Computed values

Task: estimate the rev-vdW-DF2 result for the band of the antisymmetric Si-H stretch of SiH3 bonded to Ge (2 modes per cell) at the reacting site after the step SiH4(g) → SiH3* + H* (at the two atoms of one dimer (bare Si and bare Ge)) on otherwise H-terminated Si(001)-2×1 (slab model with a cell area of 2.4 nm²) (remark: not checked against measurements; the product may have lower forms).
Answer: infrared intensity (per cell, field normal to the surface) 10 km/mol

Task: estimate the r²SCAN+rVV10 result for the band of the C-H stretch of CH3 bonded to N (the higher in wavenumber of 2 such; 3 modes per cell) at the reacting site after the step O-H* + SiMe2(NMe2)2 → O-SiMe(NMe2)2* + CH4 on amorphous SiO$_{2}$ with 4.1 OH/nm² (slab model with a cell area of 1.5 nm²) (remark: not checked against measurements; one small patch, and a learned potential made the glass; the product may have lower forms).
Answer: infrared intensity (per cell, field normal to the surface) 24 km/mol